Relaxed structures from a DFT study of Si on Al's site at the As core of the 90° Shockley partial in AlAs (F-43m)

They can include metastable forms and reference structures, such as a clean host or a free molecule. Learned potentials proposed many of the starting structures, and made any amorphous part.

The defect in the dipole's cell (Al287As288Si, charge -1), relaxed in r2SCAN:
576
Lattice="19.6482 -19.728 0.0167 22.0094 19.728 -0.0284 0 0 16.0645" pbc="T T T"
Al 22.726 -16.024 0.011
As 22.628 -13.56 0.009
Al 18.002 -12.733 0.008
As 10.984 -10.28 0.015
As 17.978 -10.268 0.007
As 24.892 -10.25 0.008
Al 27.199 -9.455 0.008
Al 20.301 -9.448 0.008
As 20.349 -6.987 0.008
As 27.222 -7.005 0.021
Al 15.715 -6.151 0.002
Al 22.669 -6.155 0.006
Al 29.51 -6.186 0.03
Al 8.61 -6.127 0.014
As 29.592 -3.752 0.044
As 8.517 -3.669 0.016
As 15.847 -3.693 0.001
As 22.78 -3.699 0.014
Al 3.814 -2.863 0.005
Al 18.207 -2.871 0.009
Al 25.094 -2.851 0.01
As 18.573 -0.429 0.003
As 25.423 -0.41 0.008
Al 1.105 0.417 0.008
Al 7.929 0.403 0.038
Al 20.892 0.422 -0.004
As 28.194 2.82 0.002
As 35.473 2.838 0.004
As 21.192 2.874 0.006
Al 23.525 3.708 0.005
Al 16.686 3.753 0.005
As 30.641 6.08 0.02
As 16.753 6.195 0.009
As 23.634 6.17 0.004
Al 32.974 6.95 -0.011
Al 19.051 7.001 0.003
Al 25.967 6.985 0.007
As 19.066 9.453 0.002
As 25.998 9.451 -0.001
Al 14.456 10.222 0.016
Al 21.367 10.283 -0.006
Al 28.328 10.274 0.003
As 14.408 12.665 0.041
As 21.321 12.742 -0.016
As 28.298 12.742 -0.011
Al 16.708 13.492 -0.019
Al 23.629 13.567 -0.017
As 3.442 -0.415 0.069
Al 30.596 3.576 0.055
Al 31.903 -3.018 0.193
Al 13.972 0.616 0.257
As 32.411 -0.613 0.65
Al 11.647 0.607 1.365
As 34.723 -0.61 1.726
As 12.257 -3.577 1.861
As 10.964 2.935 1.925
As 16.979 -16.842 2.005
Al 19.287 -16.014 2.015
As 19.171 -13.555 2.014
As 26.06 -13.525 1.994
Al 14.469 -12.766 2.014
Al 21.481 -12.736 2.016
As 14.472 -10.281 2.011
As 21.449 -10.276 2.015
As 28.333 -10.278 2.005
Al 30.645 -9.52 2.013
Al 9.826 -9.406 2.026
Al 16.809 -9.45 2.017
Al 23.753 -9.445 2.019
As 30.64 -7.09 2.004
As 16.857 -6.98 2.023
As 23.787 -6.989 2.019
As 9.841 -6.91 2.019
Al 19.196 -6.161 2.019
Al 26.092 -6.17 2.025
Al 12.191 -6.064 1.953
As 5.031 -3.67 2.021
As 19.322 -3.7 2.031
As 26.186 -3.716 2.016
Al 35.144 -3.029 1.99
Al 21.659 -2.86 2.022
Al 28.493 -2.912 2.034
Al 14.7 -2.817 1.992
As 28.765 -0.458 1.956
As 21.967 -0.409 2.028
Al 17.54 0.405 2.043
Al 24.301 0.438 1.998
Al 39.355 0.435 1.973
As 4.222 2.87 1.998
As 17.765 2.865 2.014
As 24.674 2.883 2.018
Al 34.182 3.579 2
Al 20.068 3.701 2.019
Al 27.049 3.678 2.011
Al 6.484 3.754 1.965
Al 13.228 3.802 1.973
As 34.139 6.08 1.994
As 13.286 6.243 2.003
As 20.176 6.162 2.013
As 27.133 6.151 2.016
Al 29.484 6.948 2.03
Al 8.708 7.009 1.963
Al 15.6 6.986 2.013
Al 22.487 6.997 2.012
As 15.607 9.429 2.021
As 29.513 9.44 2.011
As 22.52 9.461 2.006
Al 17.905 10.252 2.009
Al 24.839 10.288 2.006
As 17.859 12.703 1.999
As 24.808 12.754 1.996
Al 20.152 13.545 1.992
Al 27.131 13.593 1.999
As 20.046 16.001 1.978
Al 22.331 16.847 1.978
As 22.016 19.303 1.988
Al 32.932 -6.303 2.101
Al 7.357 -2.792 2.058
As 15.264 -0.421 2.071
Al 4.645 0.423 2.054
As 31.747 2.766 2.117
As 32.893 -3.876 2.221
As 7.026 -0.342 2.18
Al 31.024 0.392 2.397
As 11.791 -0.388 3.68
Al 35.745 0.413 3.828
Al 11.2 -2.761 3.931
As 38.131 -0.422 3.901
Al 27.692 0.41 3.941
As 20.441 -16.851 4.022
Al 22.74 -16.025 4.027
As 15.674 -13.566 4.017
As 22.626 -13.567 4.024
Al 17.999 -12.741 4.021
Al 24.922 -12.743 4.019
As 10.989 -10.276 4.03
As 17.977 -10.277 4.022
As 24.881 -10.291 4.022
Al 20.298 -9.455 4.023
Al 27.181 -9.493 4.015
Al 13.314 -9.403 4.013
As 27.185 -7.056 4.024
As 20.343 -6.994 4.025
As 13.339 -6.912 3.994
Al 29.498 -6.333 4.026
Al 22.656 -6.158 4.025
Al 15.7 -6.124 4.031
Al 8.684 -6.01 4.031
As 29.485 -3.92 4.015
As 36.287 -3.772 4.016
As 15.798 -3.657 4.045
As 22.781 -3.701 4.027
As 8.713 -3.492 4.038
Al 3.796 -2.875 4.022
Al 18.181 -2.855 4.038
Al 25.098 -2.869 4.021
As 3.453 -0.421 4.019
As 25.381 -0.416 4.015
Al 1.135 0.423 4.002
Al 14.086 0.395 4.046
As 28.203 2.839 4.044
As 14.316 2.872 3.971
As 21.199 2.876 4.029
As 35.45 2.857 3.983
As 7.558 3.014 4
Al 16.619 3.682 4.012
Al 23.529 3.716 4.024
Al 37.79 3.698 3.975
Al 9.859 3.783 3.954
As 16.718 6.141 4.018
As 9.853 6.23 3.965
As 23.644 6.18 4.021
Al 12.149 7.019 4.012
Al 19.022 6.969 4.019
Al 25.977 7.001 4.02
Al 32.985 6.958 4.008
As 19.05 9.427 4.014
As 12.144 9.456 4.021
As 26.021 9.475 4.012
Al 14.463 10.203 4.037
Al 21.353 10.266 4.013
Al 28.354 10.318 4.011
As 21.31 12.726 4.002
As 28.359 12.807 4.001
Al 16.718 13.503 4.014
Al 23.618 13.555 4.001
As 23.502 16.013 3.989
Al 18.884 16.853 3.968
As 18.555 -0.412 4.102
Al 20.888 0.424 4.063
Al 30.618 3.618 4.118
As 30.643 6.106 4.064
As 14.446 12.634 4.065
Al 31.703 -3.046 4.217
Al 8.043 0.614 4.275
As 31.178 -0.631 4.723
Al 10.364 0.604 5.386
As 28.899 -0.61 5.816
As 34.842 -0.48 5.861
Al 39.299 0.419 5.928
As 10.974 2.939 5.941
As 16.954 -16.853 6.016
Al 19.272 -16.027 6.027
As 19.161 -13.565 6.032
As 26.058 -13.524 6.041
Al 14.509 -12.725 6.027
Al 21.474 -12.745 6.033
As 14.492 -10.252 6.018
As 21.441 -10.283 6.034
As 28.334 -10.277 6.023
Al 23.746 -9.455 6.026
Al 30.641 -9.499 6.048
Al 9.828 -9.404 6.037
Al 16.826 -9.439 6.03
As 16.874 -6.976 6.028
As 23.776 -7.001 6.035
As 9.841 -6.91 6.036
Al 19.21 -6.159 6.037
Al 26.082 -6.201 6.027
Al 12.19 -6.062 6.023
As 26.159 -3.753 6.036
As 5.008 -3.702 6.022
As 19.342 -3.702 6.035
As 12.247 -3.573 6.026
Al 28.47 -3.026 6.01
Al 21.68 -2.863 6.041
Al 35.131 -2.941 6.002
Al 7.321 -2.81 6.03
Al 24.349 0.442 6.042
As 4.212 2.875 6.027
As 17.738 2.864 6.03
As 24.674 2.89 6.037
Al 13.259 3.734 5.989
Al 20.055 3.694 6.032
Al 27.034 3.696 6.035
Al 34.272 3.691 6.029
Al 6.483 3.754 6.034
As 13.28 6.191 6.013
As 20.168 6.157 6.029
As 27.13 6.164 6.033
As 34.195 6.16 6.014
Al 8.709 7.005 5.984
Al 15.592 6.961 6.028
Al 22.483 6.99 6.028
Al 29.473 6.985 6.049
As 15.609 9.405 6.039
As 22.515 9.452 6.022
As 29.508 9.466 6.026
Al 17.905 10.238 6.022
Al 24.835 10.275 6.02
As 17.867 12.688 6.016
As 24.798 12.738 6.009
Al 20.152 13.553 6.007
Al 27.119 13.569 6.005
As 20.041 16.015 5.982
Al 22.328 16.857 5.991
As 22.007 19.316 5.97
As 30.637 -7.063 6.07
Al 32.944 -6.303 6.081
As 32.917 -3.872 6.132
Al 14.661 -2.794 6.072
As 6.75 -0.41 6.107
As 22.029 -0.416 6.052
Al 4.477 0.413 6.067
Al 17.368 0.417 6.095
As 31.942 2.831 6.128
As 14.982 -0.346 6.197
Al 32.615 0.443 6.365
As 10.22 -0.404 7.685
Al 10.835 -2.786 7.939
Al 35.955 0.383 7.855
As 20.426 -16.853 8.04
Al 22.724 -16.024 8.045
As 15.677 -13.56 8.039
As 22.627 -13.56 8.042
Al 18.002 -12.735 8.043
Al 24.915 -12.7 8.034
As 10.99 -10.266 8.049
As 17.981 -10.268 8.043
As 24.893 -10.249 8.037
Al 27.2 -9.454 8.024
Al 13.324 -9.428 8.032
Al 20.304 -9.446 8.044
As 13.369 -6.953 8.01
As 27.226 -7 8.038
Al 8.61 -6.127 8.048
Al 15.72 -6.146 8.038
As 36.283 -3.795 7.994
As 15.854 -3.689 8.036
Al 3.812 -2.863 8.04
Al 18.215 -2.867 8.048
Al 25.129 -2.853 8.046
As 18.587 -0.425 8.044
As 25.564 -0.412 7.985
As 38.268 -0.434 7.966
Al 1.095 0.416 8.045
Al 20.912 0.422 8.047
Al 27.957 0.403 7.992
As 35.468 2.825 8.019
As 7.623 2.88 8.015
As 21.195 2.876 8.042
As 28.245 2.851 8.018
As 14.398 3.018 8.021
Al 23.528 3.709 8.047
Al 37.788 3.701 8.01
Al 9.878 3.767 7.956
Al 16.684 3.756 8.04
As 30.648 6.124 8.048
As 9.848 6.213 7.988
As 16.751 6.198 8.041
As 23.635 6.17 8.04
Al 12.149 6.998 8.024
Al 19.048 7.004 8.037
Al 25.97 6.981 8.046
Al 32.988 6.969 8.028
As 12.139 9.45 8.043
As 26 9.448 8.033
As 19.064 9.456 8.035
Al 14.462 10.194 8.047
Al 21.365 10.286 8.028
Al 28.327 10.276 8.039
As 21.319 12.744 8.018
As 28.298 12.744 8.023
Al 16.71 13.488 8.018
Al 23.628 13.569 8.017
As 23.51 16.028 8.004
Al 18.886 16.831 7.992
As 20.357 -6.983 8.052
Al 22.679 -6.151 8.053
Al 29.518 -6.186 8.061
As 8.516 -3.669 8.051
As 22.805 -3.69 8.052
As 29.609 -3.74 8.051
As 3.435 -0.415 8.105
Al 7.929 0.403 8.074
Al 30.638 3.64 8.095
As 14.423 12.627 8.071
Al 31.937 -3.018 8.186
Al 13.969 0.618 8.292
As 32.483 -0.618 8.582
Al 11.646 0.607 9.399
As 34.774 -0.616 9.739
As 12.257 -3.577 9.894
As 16.967 -16.847 10.041
Al 19.278 -16.016 10.049
As 19.171 -13.556 10.049
As 26.059 -13.52 10.027
Al 14.472 -12.767 10.049
Al 21.482 -12.732 10.049
As 14.477 -10.281 10.045
As 28.327 -10.277 10.031
Al 23.765 -9.436 10.049
Al 12.192 -6.062 9.986
Al 26.126 -6.138 10.035
Al 35.149 -3.038 10.014
Al 14.7 -2.816 10.024
As 22.053 -0.405 10.05
Al 24.426 0.42 10.033
Al 39.306 0.425 10.007
As 4.222 2.872 10.032
As 10.963 2.935 9.958
As 17.765 2.869 10.047
As 24.7 2.875 10.043
Al 34.177 3.57 10.032
Al 6.483 3.756 9.998
Al 13.229 3.795 10.008
As 27.145 6.137 10.047
As 34.148 6.076 10.024
As 13.292 6.233 10.04
As 20.176 6.165 10.046
Al 8.708 7.005 9.995
Al 22.488 6.999 10.047
As 29.515 9.443 10.046
As 22.52 9.462 10.038
Al 17.907 10.257 10.044
Al 24.839 10.289 10.039
As 17.861 12.71 10.037
As 24.807 12.754 10.028
Al 20.152 13.554 10.026
Al 27.13 13.592 10.033
As 20.032 16.01 10.011
Al 22.318 16.852 10.01
As 21.984 19.306 10.016
As 21.459 -10.27 10.05
Al 30.629 -9.52 10.077
Al 9.828 -9.405 10.064
Al 16.812 -9.447 10.052
As 30.603 -7.05 10.122
As 16.863 -6.976 10.058
As 23.823 -6.979 10.066
As 9.841 -6.909 10.053
Al 32.958 -6.339 10.122
Al 19.202 -6.155 10.057
As 5.029 -3.67 10.056
As 19.342 -3.693 10.064
As 26.222 -3.693 10.062
Al 21.685 -2.851 10.059
Al 28.541 -2.915 10.067
Al 7.355 -2.792 10.092
As 28.865 -0.465 10.066
As 15.265 -0.42 10.102
Al 4.641 0.424 10.088
Al 17.54 0.408 10.075
As 31.753 2.795 10.123
Al 20.068 3.705 10.052
Al 27.075 3.658 10.063
Al 15.604 6.983 10.05
Al 29.49 6.952 10.074
As 15.613 9.426 10.059
As 32.923 -3.949 10.174
As 7.022 -0.341 10.214
Al 31.155 0.387 10.34
As 11.79 -0.389 11.712
Al 35.656 0.355 11.918
Al 13.313 -9.407 12.045
As 13.338 -6.914 12.026
Al 11.199 -2.762 11.963
As 3.44 -0.419 12.048
As 38.098 -0.418 11.954
Al 1.119 0.424 12.029
As 35.423 2.821 12.022
As 14.319 2.866 12.002
As 7.559 3.016 12.032
Al 16.62 3.683 12.046
Al 37.76 3.675 12.013
Al 9.86 3.782 11.987
As 9.854 6.231 11.997
As 23.649 6.173 12.048
Al 32.987 6.945 12.044
Al 12.153 7.008 12.044
Al 25.983 6.994 12.049
As 19.052 9.43 12.047
As 26.022 9.47 12.042
Al 21.354 10.27 12.045
Al 28.355 10.314 12.047
As 21.31 12.73 12.034
As 28.359 12.805 12.035
Al 23.617 13.559 12.033
As 23.495 16.017 12.019
Al 18.868 16.866 12.007
As 20.442 -16.845 12.053
Al 22.742 -16.015 12.059
As 15.667 -13.582 12.051
As 22.638 -13.552 12.056
Al 17.992 -12.747 12.055
Al 24.936 -12.72 12.052
As 10.991 -10.284 12.063
As 17.98 -10.28 12.055
As 24.909 -10.253 12.056
Al 20.303 -9.452 12.057
Al 27.223 -9.476 12.051
As 20.357 -6.99 12.058
As 27.273 -6.992 12.065
Si 29.517 -6.22 12.076
Al 15.697 -6.123 12.062
Al 22.673 -6.145 12.061
Al 8.683 -6.011 12.064
As 29.561 -3.852 12.105
As 36.268 -3.758 12.064
As 15.801 -3.656 12.074
As 22.81 -3.69 12.063
As 8.712 -3.493 12.07
Al 3.79 -2.872 12.053
Al 18.184 -2.852 12.064
Al 25.131 -2.845 12.08
As 18.572 -0.41 12.12
As 25.497 -0.409 12.069
Al 14.086 0.391 12.076
Al 20.914 0.421 12.071
As 28.22 2.823 12.089
As 21.208 2.876 12.054
Al 23.543 3.706 12.052
As 16.721 6.143 12.055
As 30.649 6.093 12.097
Al 19.025 6.972 12.051
As 12.156 9.449 12.053
Al 14.475 10.205 12.076
As 14.452 12.636 12.105
Al 16.722 13.52 12.051
Al 31.864 -2.999 12.161
As 32.229 -0.66 12.156
Al 27.879 0.353 12.18
Al 30.619 3.597 12.155
Al 8.044 0.616 12.306
Al 10.364 0.604 13.418
As 14.485 -10.266 14.048
As 30.613 -7.025 14.033
Al 39.29 0.413 13.964
As 10.976 2.939 13.973
Al 13.263 3.726 14.02
As 34.181 6.121 14.05
As 13.288 6.182 14.039
Al 8.712 7.003 14.017
Al 24.836 10.274 14.049
As 17.87 12.692 14.048
As 24.798 12.738 14.038
Al 20.154 13.559 14.04
Al 27.119 13.569 14.037
As 20.033 16.019 14.017
Al 22.322 16.86 14.024
As 22.004 19.319 14.006
As 16.948 -16.856 14.05
Al 19.266 -16.027 14.058
As 19.165 -13.563 14.063
As 26.059 -13.518 14.074
Al 14.493 -12.744 14.058
Al 21.478 -12.738 14.064
As 21.454 -10.275 14.065
As 28.334 -10.274 14.064
Al 30.634 -9.498 14.052
Al 9.827 -9.411 14.068
Al 16.819 -9.446 14.06
Al 23.76 -9.439 14.063
As 16.869 -6.982 14.056
As 23.816 -6.983 14.058
As 9.84 -6.915 14.068
Al 19.204 -6.161 14.062
Al 32.955 -6.249 14.102
Al 12.188 -6.065 14.054
Al 26.12 -6.14 14.094
As 5.007 -3.702 14.051
As 19.337 -3.704 14.06
As 26.218 -3.704 14.086
As 12.247 -3.575 14.057
Al 21.675 -2.861 14.064
Al 35.134 -2.898 14.066
Al 7.32 -2.81 14.06
Al 14.66 -2.795 14.1
Al 28.512 -2.83 14.118
As 29.116 -0.484 14.103
As 34.868 -0.451 14.05
As 6.748 -0.409 14.135
As 22.023 -0.417 14.068
Al 4.475 0.414 14.093
Al 17.371 0.415 14.113
Al 24.347 0.429 14.056
As 4.213 2.878 14.057
As 17.741 2.863 14.059
As 24.678 2.882 14.065
Al 34.233 3.635 14.065
Al 20.059 3.691 14.057
Al 27.042 3.694 14.071
Al 6.484 3.757 14.065
As 20.171 6.155 14.058
As 27.13 6.164 14.064
Al 15.595 6.967 14.064
Al 22.486 6.986 14.054
Al 29.477 6.968 14.083
As 15.611 9.413 14.081
As 22.517 9.45 14.05
As 29.51 9.454 14.06
Al 17.909 10.243 14.055
As 32.913 -3.834 14.187
As 14.985 -0.348 14.224
As 31.902 2.756 14.161
Al 32.455 0.317 14.32
As 10.22 -0.404 15.716
Al 27.788 0.356 15.934
As 13.365 -6.96 16.041
As 36.282 -3.796 16.042
Al 10.836 -2.786 15.97
As 38.301 -0.435 16.03
Al 36.005 0.409 15.967
As 7.624 2.881 16.044
Al 37.789 3.71 16.044
Al 9.879 3.767 15.987
As 9.851 6.214 16.02
Al 12.152 6.999 16.039
As 12.143 9.449 16.042
As 23.513 16.026 16.032
Al 18.887 16.83 16.038
As 20.428 -16.853 16.069
As 15.678 -13.554 16.07
Al 24.916 -12.7 16.069
Al 13.318 -9.437 16.06
As 14.4 3.017 16.055
